Simulation summary

Formula & Symmetry & Theory & Result \\
\hline
strontium indium sulfide & Fddd & HSE & theoretical Eg^dir 3.22 eV \\
LuPb3 & I4/mmm & r²SCAN & volume per atom 28 Å³ per atom \\